First-principles data

With OFR2, we obtain for cubic V2Al3 [P4_132] (remark: doubtful: it includes the strain energy of another functional's geometry) a formation energy per atom of -0.16 eV atom⁻¹.
Calculations on RhPt2Zn4 [I4/mmm] with r²SCAN+SOC (remark: doubtful: it includes the strain energy of another functional's geometry) yield a formation energy per atom of -0.49 eV atom⁻¹.
Calculations on monoclinic Mn2HfZr2S8 [C2/m] with GAM yield a formation energy per atom of -1.00 eV atom⁻¹.
With PET-MAD-S 1.6 (machine-learned potential), we obtain for Ir5Rh3 [P4/mmm] a formation energy per atom of -0.01 eV atom⁻¹.
With PET-MAD-S 1.6 (machine-learned potential), we obtain for tetragonal Sr2Ca [I4/mmm] a formation energy per atom of 0.01 eV atom⁻¹.
Calculations on a sheet of Hf2PSe2 [R-3m] (1 layer) with OFR2 (remark: doubtful: it includes the strain energy of another functional's geometry) yield a formation energy per atom of -1.39 eV atom⁻¹.
With PET-MAD-S 1.6 (machine-learned potential), we obtain for SnBi3AsS7 [Cm] a formation energy per atom of -0.35 eV atom⁻¹.
Calculations on cubic RhSn2 [Fm-3m] with MACE-MPA-0 (machine-learned potential) yield a formation energy per atom of -0.43 eV atom⁻¹.
With DFT (r2SCAN), we obtain for orthorhombic Co3Ni3Cu10 [Cmmm] a formation energy per atom of 0.11 eV atom⁻¹.
Calculations on a 2D form of monoclinic MoVS4 [C2/m] (thickness 1 layer) with PET-MAD-S 1.6 (machine-learned potential) (remark: doubtful: it includes the strain energy of another functional's geometry) yield a formation energy per atom of -1.01 eV atom⁻¹.
Calculations on monoclinic ordered SrNa2Se0.5S1.5 [Cm] with RPA@r²SCAN (remark: doubtful: it includes the strain energy of another functional's geometry) yield a formation energy per atom of -1.79 eV atom⁻¹.
With BEEF-vdW, we obtain for tetragonal BaNiRuGe2 [I-4m2] (remark: doubtful: it includes the strain energy of another functional's geometry) a formation energy per atom of -0.45 eV atom⁻¹.